K2CoWO2(PO4)2 in P41212 by HSE06 hybrid DFT => theoretical band gap 3.65 eV
Y₆PdBr₁₀ in P-1, #2 by HSE06 hybrid DFT => theoretical band gap 0.71 eV
Zn₂P₂Se₆ in R-3, #148 by GW (G0W0 from r2SCAN) => theoretical band gap 2.45 eV
Na5FeO4 in Pbca by HSE06 hybrid DFT => theoretical band gap 3.46 eV